{"formula": "CuBiF4", "sg": "Cmmm", "xc": "DFT-PBE", "cell parameter along the b axis [angstrom]": 7.337, "ρ_calc [g/cm^3]": 5.965}
{"formula": "SiSeI2", "sg": "C2/m", "xc": "rev-vdW-DF2", "cell parameter along the b axis [angstrom]": 3.601, "ρ_calc [g/cm^3]": 4.666, "mean nearest-neighbour distance [angstrom]": 2.526, "lattice parameter β (conventional cell) [°]": 117.9}
{"formula": "InCu3O2", "sg": "Cmce", "xc": "DFT-PBEsol", "cell parameter along the b axis [angstrom]": 7.361, "ρ_calc [g/cm^3]": 6.006, "mean nearest-neighbour distance [angstrom]": 1.932}
{"formula": "KCuH2O2", "sg": "C2", "xc": "DFT-PBEsol", "remark": "doubtful", "cell parameter along the b axis [angstrom]": 6.030, "shortest H nearest-neighbour distance [angstrom]": 0.994, "first-shell H bond distance (max.) [angstrom]": 0.994}